Task: estimate the RPBE result for Co(0001) with 1/4 ML of substitutional Ta in the topmost layer (remark: the added element's arrangement is assumed).
Answer: d-band center position of Co in the first atomic layer, with EF as zero -1.30 eV and d-band center position of Ta in the first atomic layer, with EF as zero 0.14 eV